| Compound | Space group | Case | Functional | Remark | Result |
|---|---|---|---|---|---|
| tetragonal Ga<sub>6</sub>Y | P4/nbm | at the r2SCAN equilibrium geometry | LAK + Boltzmann transport with a constant relaxation time | the same calculation in r2SCAN missed its lab check on Hall coefficients for a constant mean free path; so anisotropic that a polycrystal's value can lie far from the mean | weak-field ordinary Hall coefficient at 295 K with the magnetic field along the a axis -3.47 ×10⁻¹⁰ m³/C; ordinary part of the weak-field Hall coefficient at 295 K for H//c (R<sub>H</sub> < 0 if electron-like) 0.244 ×10⁻¹⁰ m³/C; direction-averaged ordinary low-field Hall coefficient R<sub>H</sub> at 295 K (negative for electrons) -2.23 ×10⁻¹⁰ m³/C |
| wz-GaN:Mg,Nb with 8.33% Mg and 4.17% Nb as percentages of all cation sites | - | σ = 0, Ga<sub>42</sub>Mg<sub>4</sub>Nb<sub>2</sub>N<sub>48</sub> SQS (one configuration), lowest path found for P reversal of 48 f.u., no constraint on the path | HSE06 on r²SCAN+rVV10 geometries | - | calculated energy gap (at the transition state) 2.8 eV |